GGA-PBEsol run on α-cristobalite SiO2(101) with a single-silanol density of 4.9 nm⁻², band of the twist of CH2 bonded to C and N (one mode per cell) at the reacting site before the step O-Hf(NEtMe)(OH)2* + H2O → O-Hf(OH)3* + HNEtMe (earlier: Hf(NEtMe)4 binds at O-H and loses NEtMe as HNEtMe, then H2O replaces the grafted group's NEtMe with OH, releasing HNEtMe (twice)), cell area 1.6 nm² (remark: not checked against measurements) finished: out-of-plane IR intensity per cell = 1.3 km/mol